- Sr2OsGa (space group R3m): DFT (PBEsol) volume 32 Å³/atom
- Cu₂AgZn intermetallic (space group P4mm): DFT (PBEsol) volume 13 Å³/atom
- NiAl2 (space group P21/m): HISS volume 13 Å³/atom
- MnPb2 (space group I4/mcm): DFT (r2SCAN) volume 25 Å³/atom
- titanium niobium antimonide Ti₂NbSb (space group P4/mmm): MACE-MPA-0 (machine-learned potential) volume 18 Å³/atom
- scandium yttrium nitride ScY₄N₅ (space group I4/m): hybrid DFT (HSE06) volume 14 Å³/atom
- ZrRuFeSn intermetallic (space group F-43m), +1.6% uniaxial strain along [110]: DFT (r2SCAN) volume 16 Å³/atom
- ordered Sn₀.₂₅Si₀.₇₅ (space group Pmmn): GFN1-xTB (tight binding) volume 24 Å³/atom
- CoPt₃Al₄ intermetallic (space group R3), at 1.5 GPa: PET-OMat-S (machine-learned potential) volume 14 Å³/atom
- ordered In₀.₅Ga₀.₅P₀.₅Sb₀.₅ (space group Pmm2), +3% biaxial strain in the (100) plane: DFT (PBEsol) volume 28 Å³/atom
- strontium silver sulfide SrAg₂S₂ (space group I4/mmm): DFT (r2SCAN) volume 21 Å³/atom
- Ca4H6BrCl (space group C2/m), +0.75% biaxial strain in the (010) plane: SevenNet-0 (machine-learned potential) volume 15 Å³/atom